Computed values

Compound & Symmetry & Functional & Small-sphere absorption in water over the 400–700 nm range [μm²/μm³] & Small-sphere absorption in water over the 700–1350 nm range [μm²/μm³] \\
\hline
orthorhombic Sr$_2$Cu$_3$In & Fmmm & DFT (r2SCAN) & 30 & 6.5 \\
TiMoGaC & P-6m2 & DFT (r2SCAN) & 12 & 4.6 \\
tetragonal MgNbIr$_2$ & I4/mmm & DFT (r2SCAN) & 8.3 & 4.0 \\
orthorhombic HfPdSi & Pnma & DFT (r2SCAN) & 13 & 3.2 \\
tetragonal Ti$_2$VZnN & P4/mmm & DFT (r2SCAN) & 13 & 3.4 \\
MgNiSi3 & Cmmm & DFT (r2SCAN) & 13 & 5.6 \\
tetragonal CaIr$_4$Ge$_2$ & P4$_2$/mnm & DFT (r2SCAN) & 11 & 3.9 \\
rhombohedral Ca$_4$Rh$_9$Ga$_5$ & R$\bar{3}$m & DFT (r2SCAN) & 22 & 4.5 \\
hexagonal Sr$_2$CaZn$_6$ & P6/mmm & DFT (r2SCAN) & 43 & 4.5 \\
tetragonal BaAu$_4$Al$_8$Si & I4/mmm & DFT (r2SCAN) & 17 & 7.7 \\
CaLa2Cu & Cmcm & DFT (r2SCAN) & 26 & 5.1 \\
monoclinic Mg$_2$InBi$_2$ & P2$_1$/m & r2SCAN+rVV10 & 10 & 4.1 \\